Calculated properties

HSE gives K$_{3}$LaEr$_{2}$S$_{6}$ (C2/m, #12) (remark: 4f levels left out) a computed energy gap of 3.34 eV.